tetragonal AlScN2 (space group P4/mmm) (+2.4% biaxial strain in the (100) plane) was studied in PBEsol, where its E(ε) − E(0) equals 18.08 meV atom⁻¹ and its mean in-plane stress (negative in compression) equals 11.90 GPa. Mg2Zn3S4Se (space group R3m) was studied in PBEsol, where its elastic Debye temperature θD equals 318.0 K.